Calculated properties

formula; space group; theory; remark; bulk over shear modulus; longitudinal sound speed [km/s]; transverse sound speed [km/s]; mean sound speed [km/s]; Debye temperature [K]; minimum lattice thermal conductivity [W/(m K)]
C10H6O4N4; Fmmm; r²SCAN+rVV10; -; 1.94; 5.54; 3.06; 3.41; 483; 1.5
Rb6Si2O7; P21/c; DFT-r2SCAN; -; 2.09; 4.17; 2.25; 2.52; 280; 0.68
MnTe2; P-3m1; r²SCAN+rVV10; metallic, and in good metals electrons carry most of the heat; 2.48; 2.90; 1.49; 1.66; 167; 0.37
Mn2NiAl3; P4/mmm; DFT-r2SCAN; metallic, and in good metals electrons carry most of the heat; 1.33; 6.28; 3.85; 4.25; 537; 1.4
SrNi2P4; I4/mmm; DFT-r2SCAN; metallic, and in good metals electrons carry most of the heat; 2.26; 6.20; 3.27; 3.65; 424; 1.1
C6H4FeN3O4S; P-1; r²SCAN+rVV10; -; 2.50; 3.08; 1.57; 1.76; 231; 0.67
C12H10N2O; Pc; r²SCAN+rVV10; -; 2.01; 3.81; 2.09; 2.33; 331; 1.0
YRuRhGe2; I-4m2; DFT-r2SCAN; metallic, and in good metals electrons carry most of the heat; 1.93; 5.48; 3.03; 3.38; 387; 0.95
TiTa4Nb5; P4/mmm; DFT-r2SCAN; metallic, and in good metals electrons carry most of the heat; 4.10; 4.48; 1.92; 2.17; 247; 0.67
Y2RuGa8; P4/mmm; DFT-r2SCAN; metallic, and in good metals electrons carry most of the heat; 1.60; 4.80; 2.80; 3.10; 350; 0.83
NiMoO4; P21/c; r²SCAN+U; -; 2.00; 5.61; 3.07; 3.43; 437; 1.2
hexagonal BaBr2; -; r²SCAN+rVV10; -; 2.30; 3.27; 1.72; 1.92; 178; 0.36
Ru9Zn7Sb8; Fm-3m; DFT-r2SCAN; metallic, and in good metals electrons carry most of the heat; 1.94; 5.22; 2.88; 3.21; 368; 0.90
Zr2ZnSi2; C2/m; DFT-r2SCAN; metallic, and in good metals electrons carry most of the heat; 1.58; 6.55; 3.84; 4.26; 494; 1.2
C11H17N3O3; Pc; r²SCAN+rVV10; -; 2.33; 4.00; 2.09; 2.34; 349; 1.1
Ba2CuTeO6; I4/mmm; DFT-r2SCAN; -; 1.83; 5.49; 3.08; 3.43; 428; 1.1